When B4 O7 Sn1 (Pmn2$_1$) is calculated with HSE06, the magnetic moment per atom is 0.00 μB/atom.
We ran r²SCAN+rVV10 on In3 S1 Se4 (Cm) and found that its energy relative to the most stable decomposition products is 79 meV/atom.